Simulation summary

Calculations on a free-standing (100) film of 7 cation layers cut from rock salt (Fm-3m) MgO (3×3 cell, bare, doped with 1 Be for Mg per 79 Å² cell, dopants in the second cation layer) with r²SCAN+rVV10 (remark: not checked against measurements) yield a solution energy (taking up wurtzite BeO and giving off rock-salt MgO) of 1.677 eV per Be and a vacuum-level offset of the doped film minus that of the undoped film (dopant-side face relative to the opposite face) of -0.32 eV.